Simulation summary

compound, space group, system, theory, remark, result
YPS4, P-1, (001) surface, band alignment in G0W0 (on r2SCAN's bands), -, quasiparticle ionisation energy (IE) from G_0W_0 7.71 eV; G0W0 electron affinity of the most stable surface 4.11 eV
Cd2HgTe3, Cc, (010)-oriented surface, band alignment in G0W0 (on r2SCAN's bands), -, quasiparticle ionisation energy (IE) from G_0W_0 6.06 eV; G0W0 electron affinity of the most stable surface 5.02 eV
AlNaTe2, I-42d, "(101)-oriented surface, against: water", band alignment in G0W0 (on r2SCAN's bands), -, "quasiparticle ionisation energy (IE) from G_0W_0 6.68 eV; EA (G0W0) 2.91 eV; G0W0 driving force for photocatalytic hydrogen evolution at pH 7 1.12 eV; E(O2/H2O) − E_VBM (G0W0, pH 7) 1.42 eV; lower of the G0W0 driving forces for HER and OER on the most stable facet at pH 7 1.12 eV"
GePN3, P21, "(100)-oriented surface, atoms: as cut", band alignment in G0W0 (on r2SCAN's bands), -, quasiparticle ionisation energy (IE) from G_0W_0 7.39 eV; EA (G0W0) 1.34 eV
wolframite indium tantalate, P2/c, (100)-oriented surface, band alignment in G0W0 (on r2SCAN's bands), -, quasiparticle ionisation energy (IE) from G_0W_0 7.17 eV; EA (G0W0) 1.41 eV
orthorhombic MgGeN2, Pna21, "(010) surface, against: GaN", "G₀W₀@r2SCAN, with the vacuum from r2SCAN", -, quasiparticle ionisation energy (IE) from G_0W_0 7.05 eV; EA (G0W0) 2.42 eV
CaMg2Bi2, P-3m1, (10-11) surface, band alignment in G0W0 (on r2SCAN's bands), -, quasiparticle ionisation energy (IE) from G_0W_0 4.39 eV; G0W0 electron affinity of the most stable surface 2.91 eV
silver fluorosilicate (Ag2SiF6), C2/m, (110)-oriented surface, band alignment in G0W0 (on r2SCAN's bands), -, quasiparticle ionisation energy (IE) from G_0W_0 9.60 eV; G0W0 electron affinity of the most stable surface 3.44 eV
Cd4Te3Se, I-42m, (110) surface, band alignment in G0W0 (on r2SCAN's bands), -, quasiparticle ionisation energy (IE) from G_0W_0 6.41 eV; G0W0 electron affinity of the most stable surface 4.74 eV
ScTlF6, R-3, (01-15)-oriented surface, band alignment in G0W0 (on r2SCAN's bands), about 0.5 eV more on a face of like energy, quasiparticle ionisation energy (IE) from G_0W_0 12.24 eV; G0W0 electron affinity of the most stable surface 4.65 eV
Al2Si2O7, P21/c, (100)-oriented surface, band alignment in G0W0 (on r2SCAN's bands), -, quasiparticle ionisation energy (IE) from G_0W_0 11.17 eV; G0W0 electron affinity of the most stable surface 2.39 eV
Bi2OSe2, P4/nmm, (001)-oriented surface, band alignment in G0W0 (on r2SCAN's bands), -, quasiparticle ionisation energy (IE) from G_0W_0 6.04 eV; G0W0 electron affinity of the most stable surface 4.82 eV
GaAlSb2, I-42d, (110) surface, band alignment in G0W0 (on r2SCAN's bands), -, quasiparticle ionisation energy (IE) from G_0W_0 5.45 eV; G0W0 electron affinity of the most stable surface 3.90 eV
scheelite-type hafnium germanate, -, (001)-oriented surface, band alignment in G0W0 (on r2SCAN's bands), -, quasiparticle ionisation energy (IE) from G_0W_0 9.38 eV; G0W0 electron affinity of the most stable surface 2.47 eV
ZrMo2O8, C2/m, (001) surface, band alignment in G0W0 (on r2SCAN's bands), -, quasiparticle ionisation energy (IE) from G_0W_0 9.97 eV; G0W0 electron affinity of the most stable surface 5.19 eV
Sn2TiO6, P42/mnm, (110)-oriented surface, "G₀W₀@r2SCAN, with the vacuum from r2SCAN", -, quasiparticle ionisation energy (IE) from G_0W_0 8.91 eV; EA (G0W0) 4.97 eV
CuAu-ordered AlGaAs2, P-4m2, (100)-oriented surface, band alignment in G0W0 (on r2SCAN's bands), -, quasiparticle ionisation energy (IE) from G_0W_0 6.05 eV; G0W0 electron affinity of the most stable surface 3.92 eV
pyrite-type magnesium ditelluride, -, (100)-oriented surface, "G₀W₀@r2SCAN, with the vacuum from r2SCAN", -, quasiparticle ionisation energy (IE) from G_0W_0 6.12 eV; EA (G0W0) 3.90 eV
orthorhombic perovskite lanthanum indate, -, (100)-oriented surface, band alignment in G0W0 (on r2SCAN's bands), about 0.4 eV less on a face of like energy, "quasiparticle ionisation energy (IE) from G_0W_0 7.20 eV; EA (G0W0) 2.43 eV; E(O2/H2O) − E_VBM (G0W0, pH 7) 1.94 eV"
Ag(C5H5N)(SCN), P212121, "(102)-oriented surface, atoms: as cut", band alignment in G0W0 (on r2SCAN's bands), -, quasiparticle ionisation energy (IE) from G_0W_0 6.16 eV; EA (G0W0) 1.45 eV
Bi3CaO6, C2/c, "(011)-oriented surface, atoms: as cut", band alignment in G0W0 (on r2SCAN's bands), -, quasiparticle ionisation energy (IE) from G_0W_0 6.66 eV; EA (G0W0) 4.44 eV
HgGa4Sb4Te, R3m, (11-20) surface, band alignment in G0W0 (on r2SCAN's bands), -, quasiparticle ionisation energy (IE) from G_0W_0 5.20 eV; EA (G0W0) 4.74 eV
Na2SiAs2, Ibam, (010)-oriented surface, band alignment in G0W0 (on r2SCAN's bands), -, quasiparticle ionisation energy (IE) from G_0W_0 4.45 eV; G0W0 electron affinity of the most stable surface 2.75 eV
Tl2ZnGeTe4, I-42m, (110) surface, band alignment in G0W0 (on r2SCAN's bands), about 1.0 eV more on a face of like energy, quasiparticle ionisation energy (IE) from G_0W_0 4.94 eV; G0W0 electron affinity of the most stable surface 4.02 eV